Simulation summary

## F-adsorbed Ir(100) (θ = 0.9 F/nm², initially adsorbate-free surface), lateral cell area of 1.18 nm²
r²SCAN+rVV10 results
remark: this method missed its lab check on level shifts
work function: 5.83 eV
change in work function from the unmodified surface: 0.09 eV

## interstitial Ge atom in porous organosilicate glass (SiCOH) with two methyls per three Si atoms, charge state +1, E_F at midgap, averaged over the lowest-energy site of each cell
DD-PBE0 on r²SCAN geometries results
remark: not checked against measurements; the glass is a bond-switching model
solution energy (against a free Ge atom): -1.20 eV

## (2×1)-reconstructed Si(100) surface with each dimer atom capped by a single H, band of the rock of CH3 bonded to Si (the 3rd highest in wavenumber of 3 such; one mode per cell) at the reacting site after the step Si-H* + SiMe3(NMe2) → Si-SiMe3* + HNMe2, lateral cell size 1.2 nm²
DFT (PBEsol) results
remark: the product may have lower forms
harmonic wavenumber: 645 cm-1

## AlBrI₂/D0_23-ZrAl₃(110) (Al-terminated)
rev-vdW-DF2 results
remark: some starts fell apart, so it may be short-lived
shortest bond from adsorbate Al to surface Zr: 2.79 Å
shortest bond from adsorbate Al to surface Al: 2.85 Å
shortest bond from adsorbate Br to surface Al: 2.53 Å
shortest bond from adsorbate I to surface Al: 2.87 Å
Al-Br bond length within the adsorbate: 2.61 Å
longest Al-I bond length within the adsorbate: 2.74 Å

## H/GaN(10-10) (single adatom, bare surface)
transition-state theory on PBEsol with r²SCAN+rVV10's prefactor results
remark: the same calculation in r2SCAN+rVV10 missed its lab check on barriers; the saddle lies beneath the surface
rate per path of hopping in the second easiest direction (25 °C): 3.9e-20 s⁻¹
rate per path of hopping in the second easiest direction (100 °C): 1.4e-13 s⁻¹
rate per path of hopping in the second easiest direction (250 °C): 4.3e-06 s⁻¹
rate per path of hopping in the second easiest direction (400 °C): 0.062 s⁻¹

## amorphous In-Ga-Zn-O (In:Ga:Zn = 2:1:3), O atom (neighbours Ga at 1.85 Å (which has 4 O), Zn at 1.99 Å (4 O), Zn at 2.05 Å (4 O), Zn at 2.06 Å (4 O)), undefected host, quenched structure no. 3
r2SCAN meta-GGA results
remark: not checked against measurements; a learned potential made the glass
initial-state O 1s binding-energy shift (relative to its element's mean in the defect-free film): 0.65 eV

## amorphous In-Zn-O with In:Zn = 1:1, Zn atom (bonded to 4 O; 3.26 Å from the defect) at an O vacancy holding two H (charge 0; as two H on metals; the missing O was bonded to 3 In and 1 Zn; nearest metals Zn at 1.9 Å, In at 2.1 Å, In at 2.2 Å, In at 2.8 Å and In at 3.0 Å)
r2SCAN meta-GGA results
remark: such values missed their lab check; a learned potential made the glass
quadrupole coupling C_Q of ⁶⁷Zn: 26.3 MHz
field-gradient asymmetry η: 0.78

## AlN(10-10) fully covered with Al–NH₂ and N–H groups (one adsorbate per top-layer Al or N), band of the symmetric N-H stretch of weakly hydrogen-bonded NH2 bonded to Al (3 modes per cell) at the reacting site before the step N-H* + Hf(NEtMe)4 → N-Hf(NEtMe)3* + HNEtMe, lateral cell size 0.9 nm²
r²SCAN+rVV10 results
remark: not checked against measurements
infrared intensity (per cell, field normal to the surface): 0.7 km/mol

## vanadium disilicide (VSi₂) (space group P6₂22, no. 180), bound Br–vacancy pair, with the vacancy on the V site,, Br coordinated by 4 V and 8 Si, one Si displaced from its lattice site onto the V sublattice
r2SCAN meta-GGA results
remark: not checked against measurements; the lowest interstitial has a host atom off its site, which may take a high barrier to reach; in the undisturbed crystal it would dissolve less, bind to vacancies much more strongly and perhaps move faster
binding energy of interstitial Br to the vacancy (positive if they attract, without zero-point energy): 3.94 eV
binding energy of interstitial Br to the vacancy (positive if they attract, with zero-point energy): 3.94 eV

## reaction Ti(N(CH3)2)2Cl2* + H* → Ti(N(CH3)2)2Cl* + HCl* on Al-terminated γ-TiAl(110) precovered with 6.6 H per nm², simulation cell of 1.37 nm² in the surface plane
r²SCAN+rVV10//rev-vdW-DF2 results
remark: the same calculation in rev-vdW-DF2 missed its lab check on clean surfaces' barriers; the energy of spin polarization is rev-vdW-DF2's; the layer rearranges into a lower form than its reference; the layer has a lower arrangement that the search missed; only an estimate, as no saddle converged; the slab's lower magnetic state isn't used
activation barrier from the separately adsorbed reactants: 2.21 eV

## gaseous SbMe2(NHMe), name: dimethyl(methylamido)antimony
G0W0@ωB97X-D3(BJ)//ωB97X-D3(BJ) results
binding energy of occupied level 1 (counted from the highest, with levels of like energy grouped): 8.6 eV

## amorphous InGaZnO4 with 6.9 OH per nm², band of the O-H stretch of hydrogen-bonded OH bonded to Ga and In (one mode per cell) at the reacting site after the step O-SiH2(NEt2)* + H2O → O-SiH2(OH)* + HNEt2 (earlier: SiH2(NEt2)2 binds at O-H and loses NEt2 as HNEt2), 1.2 nm² cell
rev-vdW-DF2 results
remark: not checked against measurements; one small patch, and a learned potential made the glass; the product may have lower forms
infrared intensity (per cell, field normal to the surface): 12 km/mol

## M-phase (P21/c) ZrO₂ (001) film with 6 layers of metal ions and vacuum on both sides, bare 2×1 supercell of 54 Å² with 1 Ge substituting for Zr, dopants in cation layer 2 from the surface
LDA on r²SCAN+rVV10 geometries results
remark: not checked against measurements
solution energy (taking up rutile GeO2 and giving off monoclinic ZrO2): 0.479 eV per Ge
change on doping in the vacuum-level step (face near the dopants minus far face): 0.12 eV

## alpha-aluminum oxide (space group R-3c, no. 167), point defect Co(Al), charge -1, spin 3/2, about C3 symmetry, nucleus: Al with 6 O at 1.89 to 1.93 Å, 2.7 Å from the atom with the most spin
r²SCAN on HSE06 geometries results
remark: the isotropic part lacks core polarization
isotropic ²⁷Al hyperfine coupling a: -0.18 MHz
axial ²⁷Al hyperfine coupling b (A∥ = a + 2b): 0.93 MHz

## amorphous In-Zn-O with In:Zn = 5:1, In atom (bonded to 5 O; 2.69 Å from the defect) at an O vacancy holding two H (charge +2; as one H on metal and a hydroxyl; the missing O was bonded to 3 In; nearest metals In at 1.9 Å, In at 2.2 Å, In at 2.7 Å, In at 3.1 Å and In at 3.3 Å)
HSE06 on r²SCAN geometries results
remark: such values missed their lab check, which had only other elements; a learned potential made the glass
quadrupole coupling C_Q of ¹¹⁵In: 199 MHz

## monoclinic hafnia (space group P2₁/c, no. 14), Ta(Hf)–N(O), O site with 4 Hf ligands, mean bond length 2.20 Å, net spin moment 1 μB when the charge is +1 and 0 μB when it is 0, metastable geometry at charge +1
DD-r²SCAN results
remark: one charge is never the lowest (negative U); such barriers missed their lab check, and real ones can be far lower
classical capture barrier from the configuration-coordinate curves (electron capture at charge +1): 2.34 eV
Marcus capture barrier (electron capture at charge +1): 2.46 eV

## otherwise H-covered Si0.25Ge0.75(001)-2×1, band of the symmetric stretch of H bonded to B and Si (mixed with the antisymmetric stretch of H bonded to B and Si; one mode per cell) at the reacting site after the step B2H6(g) → BH3* + BH3(g) (at the two atoms of one dimer (bare Si and bare Si)), 2.5 nm² cell
DFT (PBEsol) results
remark: not checked against measurements; the product may have lower forms; rough, from few k-points
infrared intensity (per cell, summed over both in-plane directions): 190 km/mol

## reaction Ru(CH2CHCHCH2)(PhEt)* + O* → Ru(PhEt)* + CH2CHCHCH2O* on Ru(10-15) precovered with 5.9 O per nm², 1.69 nm² cell, PhEt: ethylbenzene
r²SCAN+rVV10//rev-vdW-DF2 results
remark: the same calculation in rev-vdW-DF2 missed its lab check on clean surfaces' barriers; the layer rearranges into a higher form than its reference, and a lower one may exist; the search may have missed a lower arrangement of the layer; only an estimate, as no saddle converged; the clean surface's cell may differ in width; the clean surface's value is doubtful
energy of the transition state less that on the clean surface, both relative to the gas: 2.10 eV

## rutile SnO2 (space group P42/mnm), N on O's site, net spin 0 μB at charge +5 and 1 μB at charge +4
r²SCAN + one-dimensional multiphonon theory with HSE06 coupling results
remark: it has rearranged away from the named sites; the same atoms are lower as another defect; an unsure charge correction; one charge would lose its carrier to a band; the carrier changes its orbital on the way; from an extrapolated curve; other routes probably dominate; such values missed their lab check badly, and real capture can be far faster
direct multiphonon capture cross-section at 300 K (electron capture at charge +5): 5.5e-17 cm²

## amorphous SiO2 with one OH group to six Si (modelled as Si36O75H6), reaction Si-O + CH3OH → Si-OCH3 + H-O of one molecule with one Si-O bond, at one 1.63 Å bond picked for a low transition state, with the attacked Si bonded to 4 O, and the leaving O to 2 Si at an angle of 136° to the bond
transition-state theory on r²SCAN+rVV10 results
remark: not checked against measurements; the glass is a bond-switching model; other bonds change too; may be several orders of magnitude too high; no tunnelling or back reaction
log10 of the rate constant in s⁻¹ (once the molecule is beside the bond, 25 °C): 3.8
log10 of the rate per bond in s⁻¹ (in equilibrium with the gas at 1 bar, 25 °C): -2.0

## aluminum (Al) (space group Fm-3m, no. 225), S bound to a monovacancy, S adjacent to 9 Al, relative to the vacancy-free host and S₂ gas
PBEsol on rescaled r²SCAN geometries results
remark: not checked against measurements
solution energy (without zero-point energy): -0.37 eV
solution energy (with zero-point energy from r2SCAN): -0.36 eV

## hydrogen-free a-SiOC containing 9 at.% carbon (Si₄₂C₁₀O₆₄ cell), reaction Si-C + H2S → Si-SH + H-C of one molecule with one Si-C bond, cleavage of one 2.05 Å bond chosen for a low-lying transition state, between an attacked Si bonded to 2 O and 2 C and a leaving C bonded to 4 Si at 100°, 101° and 113° to the cleaved bond
r²SCAN on r²SCAN+rVV10 geometries results
remark: not checked against measurements; the glass is a bond-switching model
energy of the molecule beside the bond before it reacts (relative to the free gas and the empty glass): -0.16 eV

## 4H-silicon carbide, Mg(Si)–Mg(Si), 4H polytype, charge -1, spin 3/2, on the hexagonal site of Si and the quasi-cubic site of Si, about C1 symmetry, nucleus: Mg with 4 C at 2.05 to 2.15 Å, part of the defect, 2.09 Å from the atom with the most spin
DD-PBE0 on HSE06 geometries results
quadrupole coupling eQVzz/h of ²⁵Mg: -12.0 MHz
net spin on the atom (in its Voronoi cell): 0.072 electrons

## CH₃CH adsorbed on the Hf/N termination of HfN(100)
rev-vdW-DF2 results
net Bader charge on the adsorbate: -0.99 e
work function change on adsorption (one adsorbate per 1.03 nm²): 0.41 eV
highest harmonic wavenumber of the adsorbate: 2888 cm-1

## hydrolytic cleavage of the germanium–silicon bond of the SiGe model compound GeH(OH)₂-SiH₃ facilitated by aqueous NH₃, 3 additional explicit water molecules, 1 M etchant, associative mechanism
ωB97M-V/SMD//B3LYP-D4 results
remark: this method missed its lab check; the change with temperature is unreliable; ωB97M-V's barriers for Ge and SiGe are far above those from measured etch rates
Gibbs energy barrier at 80 °C (largest rise from the reactants or any minimum reached first): 130.5 kJ/mol
log10 of the Eyring rate per bond in s⁻¹ (80 °C, 1 mol/L of etchant): -6.4

## the gas-phase reaction TiMe(OMe)3 → Ti(OMe)3 + Me
ωB97M-V//PBE0-D3(BJ) results
Gibbs energy of reaction at 700 K and 1 bar: 111 kJ/mol

## single Cu adatom at a close-packed step on the Nb(110) surface
r²SCAN+rVV10 results
remark: the program warned about an electronic state; the slab's magnetism may be an artefact
energy at the step's foot relative to the terrace: -0.495 eV

## amorphous In-Zn oxide (In:Zn = 2:1), O atom (bonded to 2 In and 1 Zn; 3.24 Å from the defect) at an O vacancy (charge 0; the missing O was bonded to 4 In; nearest metals In at 1.7 Å, In at 2.4 Å, In at 2.5 Å, In at 2.8 Å and Zn at 3.7 Å)
r2SCAN meta-GGA results
remark: such values missed their lab check; a learned potential made the glass; includes a lasting rearrangement of the glass
quadrupole coupling C_Q of ¹⁷O: 4.63 MHz
field-gradient asymmetry η: 0.55

## zinc-blende CdTe (space group F-43m), Os on Cd's site, net spin 0 μB at charge +2 and 1 μB at charge +1
HISS results
remark: such barriers missed their lab check, and real ones can be far lower
Marcus capture barrier (electron capture at charge +2): 0.92 eV
classical capture barrier from the configuration-coordinate curves (hole capture at charge +1): 0.01 eV
Marcus capture barrier (hole capture at charge +1): 0.01 eV

## clean (110) surface of copper, band of the symmetric N-C stretch of CH3 bonded to N (one mode per cell) at the reacting site after the step SiMe3(NMe2) → SiMe3* + NMe2*, lateral cell size 1.1 nm²
rev-vdW-DF2 results
remark: the product may have lower forms
mean length of the stretching bonds: 1.467 Å

## polar o-HfO₂ with 12.5% of the cations replaced by Gd and 3.12% of the O sites left vacant as compensation, (001) film, -2% biaxial strain, Hf₂₈Gd₄O₆₂ SQS cell, homogeneous polarization switching via Pbcm with O crossing the cation planes
DFT-LDA results
remark: the same calculation in r2SCAN+rVV10 missed its lab check; real films switch at far lower fields
intrinsic coercive field from the path's steepest slope (forward): 24.0 MV/cm
intrinsic coercive field from the path's steepest slope (backward): 16.7 MV/cm

## A-type lanthana, Y(La)–Al(La), charge +1, spin 1/2, about C1 symmetry, nucleus: O with 1 O at 2.47 Å, 1 Y at 2.47 Å and 4 La at 2.58 to 3.17 Å, with the most spin
HSE06 hybrid DFT results
remark: a lower, rearranged state exists
net p spin on the atom (in its PAW sphere): 0.627 electrons